DFT results

1. amorphous InGaZnO4 generated with a cooling rate of 3 K/ps, O atom (bonded to 2 In and 2 Ga; to 1 In and 2 Ga without the defect; 3.53 Å from the defect) at an O vacancy (charge +2; the missing O was bonded to 2 In, 1 Ga and 1 Zn; nearest metals In at 2.0 Å, Zn at 2.1 Å, Ga at 2.3 Å, In at 2.8 Å and In at 2.8 Å): LAK on r2SCAN geometries (remark: such values missed their lab check; a learned potential made the glass; includes a lasting rearrangement of the glass) ¹⁷O quadrupole coupling constant (C_Q) -2.24 MHz
2. dehydrated a-SiO2 surface carrying free OH groups (1.4 per nm²) alongside strained, exposed Si atoms, C atom (in C2H4O; bonded to H, O and C, and to O of the surface) of reacted MeCHO (inserted into a surface Si-O bond), coverage 0.69 per nm²: r2SCAN on r2SCAN+rVV10 geometries (remark: one small patch, and a learned potential made the glass; the surface is metastable, as it has a lower form; other products may be lower) ground-state q_Bader(C) 1.07 e, net Bader charge of the core-ionized carbon atom, core-hole charge included -0.03 e, number of electrons gained by the adsorbate on core-hole formation from Bader analysis, which overestimates the charge transfer 0.63